DFT results

Within transition-state theory on optB88-vdW//r²SCAN+rVV10, iodoethane adsorbed on methylated a-SiO₂ representing SiOCH, with surface densities of 2.8 nm⁻² for Si-CH₃ and 1.4 nm⁻² for OH (1.45 nm² periodic slab model) (remark: not checked against measurements; one patch of a glass that a learned potential made; the slab may have a lower form) is found to have an Arrhenius activation energy of molecular desorption at 250 °C of 0.61 eV, a log10(k_des/s⁻¹) for molecular desorption at 150 °C of 9.2, a log10(k_des/s⁻¹) for molecular desorption at 250 °C of 10.6, a log10(k_des/s⁻¹) for molecular desorption at 350 °C of 11.5 and a log10(k_des/s⁻¹) for molecular desorption at 450 °C of 12.2.